Calculations on the band of the symmetric N-C stretch of CH3 bonded to N (4 modes per cell) at the reacting site after the step Ti(NMe2)4 → Ti(NMe2)3* + NMe2* on bare Ru(0001) (1.0 nm² cell) with rev-vdW-DF2 (remark: such values missed their lab check in r2SCAN+rVV10; the product may have lower forms) yield a harmonic vibrational frequency (intensity-weighted average) of 924 cm-1.
Calculations on the band of the antisymmetric Si-C stretch of CH3 bonded to Si (mixed with the rock of CH3 bonded to Si; one mode per cell) at the reacting site after the step SiMe3(NMe2) → SiMe3* + NMe2* on clean InAs(110) (cell area 1.6 nm²) with PBEsol (remark: the product may have lower forms) yield a harmonic frequency of 669 cm-1.
With rev-vdW-DF2, we obtain for the band of the bend of NH bonded to Al and Hf (mixed with the Al-N stretch of NH2 bonded to Al; the higher in wavenumber of 2 such; one mode per cell) at the reacting site after the step N-H* + N-Hf(NH2)3* → (N)2Hf(NH2)2* + NH3 (earlier: HfCl4 binds at N-H and loses Cl as HCl, then NH3 replaces the grafted group's Cl with NH2, releasing HCl (three times)) on AlN(10-10) with 1 ML NH$_{2}$ atop surface Al and 1 ML H atop surface N (one per site) (cell area 0.9 nm²) (remark: the product may have lower forms) a harmonic frequency of 702 cm-1.
With HSE06 at r2SCAN's lattice, we obtain for a pair made of a H interstitial defect and the Sb vacancy in GaSb (charge 0, Cs symmetry, local vibrational mode: the 2nd highest of 3, a bend or wag of H across its bond to Ga) a harmonic wavenumber for a supercell of 64 lattice sites with single-k-point sampling of 471 cm-1.